Simulation summary

* CSe2 in Cmce: SOGGA11 (remark: doubtful: it includes the strain energy of another functional's geometry) formation energy per atom 0.86 eV per atom
* AgAl₅ in P3̄m1: PET-OMat-S (machine-learned potential) Voigt–Reuss–Hill shear modulus 26.28 GPa, Hill-averaged Young's modulus 70.72 GPa, c11 108.0 GPa, c12 56.52 GPa, c13 61.96 GPa, c33 110.5 GPa